Computed values

adsorbed Ru(CO)$_{5}$ on Ru(0001) with preadsorbed H at 10.1 atoms/nm² (lateral cell area: 1.59 nm²) was studied in r²SCAN+rVV10//rev-vdW-DF2 (remark: the same calculation in rev-vdW-DF2 missed its lab check on clean surfaces; a ligand is bound by another atom than usual; an adsorbed state may be short-lived; it may split as it lands; the search may have missed a lower arrangement of the layer), where its weakening of adsorption relative to the clean surface (positive if weaker) equals 0.58 eV.